Calculated properties

We ran WC on La<sub>2</sub>Ni<sub>3</sub>Pd<sub>3</sub>Au (Cm) (remark: doubtful: it includes the strain energy of another functional's geometry) and found that its energy of mixing from La2Ni3Pd4 and La2Ni3Au4 in the Fmmm structure is -9.715 meV/atom.